Task: estimate the AM05 result for the (100) facet of Al2 Nb3 in No. 127 (10.4 Å thick film).
Answer: calculated band-gap energy 0.0 eV

Q: What does HISS give for Pb at the Ti position (next to 3 C and 1 N) in C3 N2 Ti8 in No. 12 (substituted fraction x = 1/16)?
A: The density of electronic states g(E) within roughly 0.4 eV on either side of the Fermi level is 0.377 states/eV per atom.

Q: What does r2SCAN+D3(BJ) give for Sb at the S position (2-fold site) in a sheet of S3 Sn2 (substituted fraction x = 1/18)?
A: The substitution energy E_sub is 1.8 eV.

Task: estimate the r2SCAN result for K2NaZnF6 in I4/m.
Answer: density of electronic states g(E) within roughly 0.4 eV on either side of the Fermi level 0.527 states/eV per atom

Task: estimate the r2SCAN result for the (110) surface of Cs2KInCl6 in Fm-3m (11.5 Å film).
Answer: electron affinity χ 2.9 eV

Task: estimate the SevenNet-0 (machine-learned potential) result for the (100) facet of Ni2 Zr5 in No. 15 (7.6 Å thick film).
Answer: surface energy σ 1.8 J/m2

Task: estimate the HSE06 result for the (100) facet of Nb1 Si4 Ti1 in No. 12 (6.8 Å thick film) (remark: doubtful: it includes the strain energy of another functional's geometry).
Answer: surface energy σ 1.7 J/m2

Task: estimate the rev-vdW-DF2 result for a nanosheet of 2H-VS₂ in No. 194 (number of layers: 3).
Answer: calculated band-gap energy 0.0 eV

Task: estimate the MEAM (force field) result for Co8 Ti1 in No. 139.
Answer: isotropic shear modulus μ (Hill approximation) 55.51 GPa, E_Hill 152.0 GPa, C11 318.6 GPa, C12 101.6 GPa, C13 160.9 GPa and C33 261.6 GPa

Task: estimate the rVV10 result for Pd1 Pt1 S1 Te3 in No. 156.
Answer: incompressibility 57 GPa

Task: estimate the r2SCAN result for the (112̄0) facet of Cu3 Ir1 in No. 166 (6.5 Å thick film).
Answer: surface energy σ 2.2 J/m2

Task: estimate the r2SCAN result for O6 Sc3 Zr1 in No. 11.
Answer: cell volume per atom 11 A^3/atom

Q: What does HISS give for the (010) facet of Ge1 S2 in No. 43 (15.0 Å thick film)?
A: The calculated minimum direct energy gap is 3.257 eV.

Task: estimate the LDA result for the (100) facet of In1 Np2 Pd2 in No. 127 (3.8 Å thick film) (remark: not the ground state; doubtful: this method may have relaxed the cell to another structure than the given one).
Answer: electron work function 3.8 eV

Task: estimate the HSE06 result for a neutral Al vacancy (6-fold site) in Sc3CoAl5 in Amm2 (36-atom cell, from the pure elements) (remark: doubtful: it includes the strain energy of another functional's geometry).
Answer: formation energy 2.4 eV

Q: What does HSE06 give for a neutral Ni antisite on the Ga site (4-fold site) in Ga2 Ni1 Pt1 Sr1 in No. 129 (periodic cell with 30 atoms)?
A: The density of electronic states g(E) within roughly 0.4 eV on either side of the Fermi level is 0.408 states/eV per atom.

Q: What does PBEsol give for the (010) facet of Ag1 Ba1 Sb1 Se3 in No. 11 (10.6 Å thick film)?
A: The ⟨dNN⟩ is 2.698 Å, the height difference between the highest and lowest nuclei in the film is 8.940 Å and the minimum interatomic distance is 2.540 Å.

Q: What does PBEsol give for Cr1 Ru3 Ta2 in No. 166?
A: The density of electronic states g(E) within roughly 0.4 eV on either side of the Fermi level is 1.034 states/eV per atom.

Q: What does optB88-vdW give for a neutral Hf-site vacancy in Ag1 Hf1 Zr4 in No. 123 (24 atoms per supercell, pure elements as reference) (remark: doubtful: it includes the strain energy of another functional's geometry)?
A: The formation energy is 2.1 eV.

Q: What does r2SCAN-L give for Zn at the Rh position (12-fold site) in Al5 Rh2 in No. 194 (substituted fraction x = 1/8) (remark: doubtful: it includes the strain energy of another functional's geometry)?
A: The substitution energy E_sub is 3.4 eV.

Task: estimate the PBEsol+D3 result for the (110) facet of As2 B1 Rb3 in No. 15 (19.5 Å thick film).
Answer: ionization potential (IP) 2.3 eV

Task: estimate the WC result for Fe substituting for V (site 1 of 3) in TiTa2V3C3 in P3m1 (1 in 12) (remark: doubtful: it includes the strain energy of another functional's geometry).
Answer: substitution energy E_sub 0.9 eV

Q: What does MS-B86bl give for I substituting for Se in TaMo3S6Se2 in P-6m2 (1 in 8)?
A: The density of electronic states g(E) within roughly 0.4 eV on either side of the Fermi level is 0.175 states/eV per atom.

Q: What does SG4 give for Hf3 S2 Se8 Ta2 in No. 8 (remark: doubtful: it includes the strain energy of another functional's geometry)?
A: The ΔEf is -1.1 eV/atom.